Calculated properties

Within DFT-HSE06, orthorhombic YSc₂InAlN₅ (Imm2, orthorhombic) (remark: doubtful: it includes the strain energy of another functional's geometry) is found to have a ΔE_mix vs. Imm2 Sc₃InAlN₅ and Imm2 Y₃InAlN₅ of 4.793 meV per atom.